{"formula": "trigonal KRhS₂", "sg": "P3̄m1", "xc": "r2SCAN", "lowest optical-branch frequency at the BZ center (negative for an imaginary mode) [cm⁻¹]": 106.5}
{"formula": "orthorhombic In₂AlBAs₄", "sg": "Amm2", "case": "with the lattice vectors of In₂AlBP₄", "xc": "HSE06", "lowest optical-branch frequency at the BZ center (negative for an imaginary mode) [cm⁻¹]": 33.12}
{"formula": "RbIn4I5", "sg": "I4/m", "case": "+1.5% biaxial strain in the (001) plane", "xc": "PBE0+SOC", "lowest optical-branch frequency at the BZ center (negative for an imaginary mode) [cm⁻¹]": 18.88}
{"formula": "C15 TaV₂", "xc": "PET-OMat-S (machine-learned potential)", "lowest optical-branch frequency at the BZ center (negative for an imaginary mode) [cm⁻¹]": 148.2}
{"formula": "tetragonal Ti₂CuPd₅", "sg": "I4/mmm", "case": "(001) in-plane biaxial strain of -2.4%", "xc": "CHGNet 0.3.0 (machine-learned potential)", "lowest optical-branch frequency at the BZ center (negative for an imaginary mode) [cm⁻¹]": 23.95}
{"formula": "trigonal ordered PdSe₀.₇₅S₁.₂₅", "sg": "P3m1", "xc": "rVV10", "lowest optical-branch frequency at the BZ center (negative for an imaginary mode) [cm⁻¹]": 106.1}
{"formula": "SrHgIn2Ge", "sg": "I4mm", "xc": "PET-MAD-S 1.6 (machine-learned potential)", "lowest optical-branch frequency at the BZ center (negative for an imaginary mode) [cm⁻¹]": 31.86}
{"formula": "rhombohedral LaAuGa₂", "sg": "R3̄m", "case": "(0001) in-plane biaxial strain of -3%", "xc": "PET-MAD-S 1.6 (machine-learned potential)", "lowest optical-branch frequency at the BZ center (negative for an imaginary mode) [cm⁻¹]": 79.60}
{"formula": "trigonal Na₂SnSTe₂", "sg": "P3m1", "xc": "HSE06", "lowest optical-branch frequency at the BZ center (negative for an imaginary mode) [cm⁻¹]": 37.49}
{"formula": "Na2NiZnO4", "sg": "P2/m", "xc": "r2SCAN", "lowest optical-branch frequency at the BZ center (negative for an imaginary mode) [cm⁻¹]": 140.1}
{"formula": "tetragonal MoPt₆Zn", "sg": "P4/mmm", "xc": "MACE-MPA-0 (machine-learned potential)", "lowest optical-branch frequency at the BZ center (negative for an imaginary mode) [cm⁻¹]": 82.72}
{"formula": "tetragonal Ta₃In", "sg": "P4/mmm", "xc": "rev-vdW-DF2", "lowest optical-branch frequency at the BZ center (negative for an imaginary mode) [cm⁻¹]": 107.9}
{"formula": "rhombohedral GeHfO₃", "sg": "R3m", "xc": "r2SCAN", "lowest optical-branch frequency at the BZ center (negative for an imaginary mode) [cm⁻¹]": 169.6, "average κL at 300 K [W/m-K]": 10.15, "in-plane (⊥ c) lattice thermal conductivity at 300 K [W/m-K]": 11.57, "κL,c(300 K) [W/m-K]": 7.310, "isotopically pure lattice thermal conductivity κ_pure at 300 K, averaged over x, y and z [W/m-K]": 10.26}
{"formula": "rhombohedral RbKPtH₂", "sg": "R3m", "xc": "PBEsol", "lowest optical-branch frequency at the BZ center (negative for an imaginary mode) [cm⁻¹]": 73.64, "mean electronic dielectric constant ε∞": 3.379, "n_avg (long-wavelength limit, mean over directions)": 1.838, "signed birefringence (nε − nω)": -0.085}
{"formula": "BaMnZnF6", "sg": "P312", "xc": "PBEsol", "lowest optical-branch frequency at the BZ center (negative for an imaginary mode) [cm⁻¹]": 61.82}
{"formula": "trigonal SnGeSiO₆", "sg": "P312", "case": "(0001) in-plane biaxial strain of -3%", "xc": "PBEsol", "lowest optical-branch frequency at the BZ center (negative for an imaginary mode) [cm⁻¹]": 208.9, "mean electronic dielectric constant ε∞": 4.088, "n_avg (long-wavelength limit, mean over directions)": 2.022, "signed birefringence (nε − nω)": 0.001}
{"formula": "Mn3Fe5", "sg": "R32", "xc": "MEAM (force field)", "lowest optical-branch frequency at the BZ center (negative for an imaginary mode) [cm⁻¹]": 118.3}
{"formula": "orthorhombic Mg₃Ir₂Cu", "sg": "Cmmm", "xc": "HSE06", "lowest optical-branch frequency at the BZ center (negative for an imaginary mode) [cm⁻¹]": 70.29}
{"formula": "SrCa2LaNi", "sg": "P4/mmm", "case": "-2.25% biaxial strain in the (100) plane, other dimensions held", "xc": "PBEsol", "lowest optical-branch frequency at the BZ center (negative for an imaginary mode) [cm⁻¹]": 53.23}
{"formula": "orthorhombic V₂B₃", "sg": "Cmcm", "case": "(001) in-plane biaxial strain of -1%", "xc": "r2SCAN", "lowest optical-branch frequency at the BZ center (negative for an imaginary mode) [cm⁻¹]": 199.2}
{"formula": "Y3GaAl2N6", "sg": "P3m1", "xc": "PBEsol", "lowest optical-branch frequency at the BZ center (negative for an imaginary mode) [cm⁻¹]": 40.88, "mean electronic dielectric constant ε∞": 6.426, "n_avg (long-wavelength limit, mean over directions)": 2.535, "signed birefringence (nε − nω)": -0.125}
{"formula": "Cd2Zn2STe3", "sg": "Pmm2", "xc": "r2SCAN", "lowest optical-branch frequency at the BZ center (negative for an imaginary mode) [cm⁻¹]": 35.49, "average κL at 300 K [W/m-K]": 4.676, "isotopically pure lattice thermal conductivity κ_pure at 300 K, averaged over x, y and z [W/m-K]": 4.768}
{"formula": "Cd5SeTe4", "sg": "I-4", "xc": "r2SCAN", "lowest optical-branch frequency at the BZ center (negative for an imaginary mode) [cm⁻¹]": 41.34, "average κL at 300 K [W/m-K]": 4.921, "in-plane (⊥ c) lattice thermal conductivity at 300 K [W/m-K]": 5.021, "isotopically pure lattice thermal conductivity κ_pure at 300 K, averaged over x, y and z [W/m-K]": 4.971}
{"formula": "trigonal KScS₂", "sg": "P3̄m1", "xc": "PBEsol", "lowest optical-branch frequency at the BZ center (negative for an imaginary mode) [cm⁻¹]": 97.99, "mean electronic dielectric constant ε∞": 5.772, "average κL at 300 K [W/m-K]": 5.536, "in-plane (⊥ c) lattice thermal conductivity at 300 K [W/m-K]": 6.658, "κL,c(300 K) [W/m-K]": 3.292, "isotopically pure lattice thermal conductivity κ_pure at 300 K, averaged over x, y and z [W/m-K]": 5.579}
{"formula": "hexagonal TiNbSnC", "sg": "P6₃mc", "xc": "PBEsol", "lowest optical-branch frequency at the BZ center (negative for an imaginary mode) [cm⁻¹]": 72.11, "basal-plane resistivity due to electron-phonon scattering at 300 K [μΩ cm]": 18.13, "c-axis electron-phonon resistivity at 300 K [μΩ cm]": 52.72, "dimensionless electron–phonon coupling λel-ph": 0.497, "electronic MFP λe (T = 300 K) [nm]": 5.937}
{"formula": "La3Zn2Ga", "sg": "P4/mmm", "case": "-1.5% biaxial strain in the (100) plane", "xc": "r2SCAN", "lowest optical-branch frequency at the BZ center (negative for an imaginary mode) [cm⁻¹]": 58.19}
{"formula": "cubic IrRhAgGa", "sg": "F4̄3m", "xc": "PBEsol", "lowest optical-branch frequency at the BZ center (negative for an imaginary mode) [cm⁻¹]": 128.7}
{"formula": "GaAlS2Se", "sg": "Cm", "case": "+0.5% biaxial strain in the (100) plane", "xc": "PET-OMAD-S (machine-learned potential)", "lowest optical-branch frequency at the BZ center (negative for an imaginary mode) [cm⁻¹]": 77.85}
{"formula": "rhombohedral YHBrI", "sg": "R3m", "xc": "LDA", "lowest optical-branch frequency at the BZ center (negative for an imaginary mode) [cm⁻¹]": 93.38}
{"formula": "Ag3NbSe4", "sg": "P-43m", "xc": "PET-MAD-S 1.6+D3(BJ) (machine-learned potential)", "lowest optical-branch frequency at the BZ center (negative for an imaginary mode) [cm⁻¹]": 35.35, "average κL at 300 K [W/m-K]": 0.990, "isotopically pure lattice thermal conductivity κ_pure at 300 K, averaged over x, y and z [W/m-K]": 0.992}
{"formula": "trigonal ordered Sn₀.₀₆₂₅Ge₀.₇₅Si₀.₁₈₇₅", "sg": "P3m1", "case": "(0001) in-plane biaxial strain of +3%", "xc": "PET-MAD-S 1.6 (machine-learned potential)", "lowest optical-branch frequency at the BZ center (negative for an imaginary mode) [cm⁻¹]": 30.10}
{"formula": "tetragonal Ta₂Pd", "sg": "P4/nmm", "case": "shear strain of +2.25% between the [001] and [100] directions", "xc": "r2SCAN", "lowest optical-branch frequency at the BZ center (negative for an imaginary mode) [cm⁻¹]": 80.49}